compound	symmetry	method	remark	mixing energy relative to Ta2O5 and Nb2O5 in the Pmmn structure [meV atom⁻¹]
TaNbO5	Pmn21	RPBE	doubtful: it includes the strain energy of another functional's geometry	1.550